When ordered CdSe0.75S0.25 (P-43m, No. 215) is calculated with PET-OMat-S (machine-learned potential), the ΔH_mix relative to CdS (F-43m) and CdSe (F-43m) is 4.038 meV per atom.